At the ωB97M-V//ωB97X-D3(BJ) level, gaseous InCl(OiPr) (name: chloro(isopropoxo)indium) shows an In 5s character of the excess-electron orbital in the relaxed anion of 45 %, an In 5p character of the excess-electron orbital in the relaxed anion of 18 %, an O 2p character of the excess-electron orbital in the relaxed anion of 15 %, a Cl 3p character of the excess-electron orbital in the relaxed anion of 14 % and an excess-electron orbital RMS radius (optimised anion) of 2.2 angstrom.
According to ωB97M-V//ωB97X-D3(BJ), gaseous InCl2(StBu) (name: (tert-butanethiolato)dichloroindium) has an In 5s character of the excess-electron orbital in the relaxed anion of 32 %, an In 5p character of the excess-electron orbital in the relaxed anion of 29 %, a Cl 3p character of the excess-electron orbital in the relaxed anion of 17 %, a S 3p character of the excess-electron orbital in the relaxed anion of 12 %, a residual weight of the relaxed anion's extra-electron orbital after projecting out the occupied free-atom shells of 6 % and an excess-electron orbital RMS radius (optimised anion) of 2.2 angstrom.
At the ωB97M-V//ωB97X-D3(BJ) level, gaseous InMe(NiPr2) (name: (diisopropylamido)(methyl)indium) shows an In 5s character of the excess-electron orbital in the relaxed anion of 34 %, an In 5p character of the excess-electron orbital in the relaxed anion of 32 %, a C 2p character of the excess-electron orbital in the relaxed anion of 18 %, a residual weight of the relaxed anion's extra-electron orbital after projecting out the occupied free-atom shells of 4 % and an excess-electron orbital RMS radius (optimised anion) of 2.2 angstrom.
At the ωB97M-V//ωB97X-D3(BJ) level, gaseous InMe(NHMe) (name: methyl(methylamido)indium) shows an In 5s character of the excess-electron orbital in the relaxed anion of 35 %, an In 5p character of the excess-electron orbital in the relaxed anion of 30 %, a C 2p character of the excess-electron orbital in the relaxed anion of 18 %, a residual weight of the relaxed anion's extra-electron orbital after projecting out the occupied free-atom shells of 6 % and an excess-electron orbital RMS radius (optimised anion) of 2.2 angstrom.
According to ωB97M-V//ωB97X-D3(BJ), gaseous In(OH)2 (name: dihydroxoindium) has an In 5s character of the excess-electron orbital in the relaxed anion of 47 %, an O 2p character of the excess-electron orbital in the relaxed anion of 27 %, an In 5p character of the excess-electron orbital in the relaxed anion of 18 %, a residual weight of the relaxed anion's extra-electron orbital after projecting out the occupied free-atom shells of 6 % and an excess-electron orbital RMS radius (optimised anion) of 2.0 angstrom.
According to ωB97M-V//ωB97X-D3(BJ), gaseous InMe(NEtMe) (name: (ethylmethylamido)(methyl)indium) has an In 5s character of the excess-electron orbital in the relaxed anion of 35 %, an In 5p character of the excess-electron orbital in the relaxed anion of 33 %, a C 2p character of the excess-electron orbital in the relaxed anion of 18 %, a residual weight of the relaxed anion's extra-electron orbital after projecting out the occupied free-atom shells of 4 % and an excess-electron orbital RMS radius (optimised anion) of 2.2 angstrom.
According to ωB97M-V//ωB97X-D3(BJ), gaseous InClBr2 (name: dibromochloroindium) has an In 5s character of the excess-electron orbital in the relaxed anion of 38 %, a Br 4p character of the excess-electron orbital in the relaxed anion of 26 %, an In 5p character of the excess-electron orbital in the relaxed anion of 19 %, a Cl 3p character of the excess-electron orbital in the relaxed anion of 10 %, a residual weight of the relaxed anion's extra-electron orbital after projecting out the occupied free-atom shells of 7 % and an excess-electron orbital RMS radius (optimised anion) of 2.3 angstrom.
At the ωB97M-V//ωB97X-D3(BJ) level, gaseous In(CH2Ph)Cl2 (name: (benzyl)dichloroindium) shows an In 5s character of the excess-electron orbital in the relaxed anion of 31 %, an In 5p character of the excess-electron orbital in the relaxed anion of 28 %, a C 2p character of the excess-electron orbital in the relaxed anion of 17 %, a Cl 3p character of the excess-electron orbital in the relaxed anion of 14 %, a residual weight of the relaxed anion's extra-electron orbital after projecting out the occupied free-atom shells of 7 % and an excess-electron orbital RMS radius (optimised anion) of 2.3 angstrom.
According to ωB97M-V//ωB97X-D3(BJ), gaseous InF3(SMe2) (name: (dimethyl sulfide)trifluoroindium) has an In 5s character of the excess-electron orbital in the relaxed anion of 48 %, an In 5p character of the excess-electron orbital in the relaxed anion of 23 %, a F 2p character of the excess-electron orbital in the relaxed anion of 21 %, a residual weight of the relaxed anion's extra-electron orbital after projecting out the occupied free-atom shells of 5 % and an excess-electron orbital RMS radius (optimised anion) of 1.9 angstrom.